Computed values

According to PBEsol, MgHg5S5Se (space group Cm) has a ΔHf of -0.39 eV per atom.
At the r2SCAN level, Sr2Au2Zn3Si3 (space group C2) shows a ΔHf of -0.38 eV per atom.
At the LDA level, ordered TlHf0.5Zr0.5S2Cl (space group Pm) shows a ΔHf of -1.44 eV per atom.
At the HSE06 level, Ti3VCN (space group Imm2) (remark: doubtful: it includes the strain energy of another functional's geometry) shows a ΔHf of -0.99 eV per atom.
At the PBEsol level, SrHSCl (space group P63mc) shows a ΔHf of -1.52 eV per atom.
According to rev-vdW-DF2, Pt3SSe3Te2 (space group P3m1) has a ΔHf of -0.35 eV per atom.
According to MACE-MPA-0 (machine-learned potential), WNb3C3 (space group R3m) has a ΔHf of -0.42 eV per atom.
At the RPA@r2SCAN level, GaNbO4 (space group C2/m) shows a ΔHf of -2.50 eV per atom.